Simulation summary

r2SCAN+rVV10 gives Y2ZrGeSe6 (P2/c) a net spin moment of 0.00 μ_B/atom.
DFT (r2SCAN) gives La2Co2GeSi (P4mm) a net spin moment of 0.00 μ_B/atom.
DFT (r2SCAN) gives Hf5Ti2B2 (Pmn2_1, no. 31) a net spin moment of 0.00 μ_B/atom.
r2SCAN+U+rVV10 predicts that Pb2TiO3 (Pm) has a net spin moment of 0.00 μ_B/atom.
r2SCAN+rVV10 predicts that ScSbSe2 (P2_1/m, no. 11) has a net spin moment of 0.00 μ_B/atom.
hybrid DFT (HSE06) predicts that BaSn(BO3)2 (R-3) has a net spin moment of 0.00 μ_B/atom.
r2SCAN+rVV10 gives Fe3Zn3As4 (Pmmn, no. 59) a net spin moment of 0.00 μ_B/atom.
r2SCAN+rVV10 predicts that MnRh3Sb4 (Pm, no. 6) has a net spin moment of 0.00 μ_B/atom.